DFT results

[DFT (r2SCAN)] trigonal Cd6SSe4Te (space group #156), neutral cadmium-site vacancy (V_Cd) (site 3 of 6), 36-atom cell (remark: doubtful): total spin magnetic moment of the cell = 0.222 μ_B, max. atomic spin moment m_s = 0.027 μ_B